DFT results

| Formula | Symmetry | Case | Method | Remark | Result |
|---|---|---|---|---|---|
| CoCu2Al4 | R-3m | neutral Co on the Cu site, 28 atoms per supercell | DFT-PBEsol | - | average outward breathing displacement of the defect's nearest neighbours -0.030 Å; maximum host-atom displacement Δr_max 0.064 Å |
| Na2ZrSe3 | C2/m | Mg-on-Na substitution (site 1 of 3), on 1 of 12 sublattice sites | DFT (r2SCAN) | doubtful | total magnetic moment per cell 0.248 μ_B; max. atomic spin moment ms 0.036 μ_B |
| CsRbY2Se4 | P-6m2 | (11-20) facet, t_film = 6.3 Å | DFT-PBEsol | - | E_surf 0.6 J/m² |
| Pu2Rh2In | P4/mbm | (100) facet, t_film = 11.1 Å | DFT-PBEsol | - | magnetic moment per atom 2.0 μB/atom |
| Ca2MnSbO6 | P21/m | Co-on-Mn substitution, on 1 of 4 sublattice sites | r²SCAN+rVV10 | not the ground state; doubtful: the moment doesn't fit the electron count, so bands are partly filled on this k-mesh | total magnetic moment per cell 14.29 μ_B; max. atomic spin moment ms 3.385 μ_B |
| InGa2Al2P3Sb2 | C2 | - | hybrid DFT (HSE06) | - | mean atomic volume 25 A^3/atom |
| Ca2Pd2Al4SiGe | Amm2 | - | DFT (r2SCAN) | - | average distance from Si to its 5 nearest neighbors 2.598 Å |
| Ca2Nb2O7 | C2/m | Bi-on-Ca substitution, on 1 of 6 sublattice sites | DFT-PBEsol | - | total magnetic moment per cell 1 μ_B |
| Nb14WRh | Cmmm | neutral C interstitial, 32-atom supercell, referenced to the pure elements | PET-OMat-S (machine-learned potential) | - | formation energy -0.2 eV |
| Mg6In2Ga | P-62m | (10-10) facet, t_film = 13.9 Å | PET-OMat-S (machine-learned potential) | - | E_surf 0.6 J/m² |
| LaYBC2 | I4mm | (100) facet, t_film = 7.5 Å | WC | - | theoretical energy band gap 0.0 eV |
| Co9B2Si4 | I-42m | neutral Si vacancy, 30-atom cell | r²SCAN+rVV10 | - | density of states within about 0.4 eV of the Fermi energy 0.570 states/eV per atom; near-EF spin polarization -36.13 %; total magnetic moment per cell 16.29 μ_B; max. atomic spin moment ms 1.519 μ_B |
| Ga4AlAs5 | I-4 | (100) surface, 9.0 Å film | DFT-PBEsol | - | E_vac − E_VBM 4.9 eV |
| Fe2PtPdSi2 | P4mm | Cr-on-Fe substitution, on 1 of 8 sublattice sites | DFT-PBEsol | - | density of states within about 0.4 eV of the Fermi energy 0.740 states/eV per atom; near-EF spin polarization -39.56 %; total magnetic moment per cell 14.14 μ_B; max. atomic spin moment ms 1.905 μ_B |
| AuTlS2 | P4/mbm | - | LC-ωPBE | - | theoretical widest band gap in the vicinity of the Fermi level 4.852 eV; theoretical energy gap between occupied and unoccupied states 4.852 eV |
| La2PbI2 | P-3m1 | 2D sheet, number of layers: 1 | optB86b-vdW | - | E_form -1.3 eV atom⁻¹ |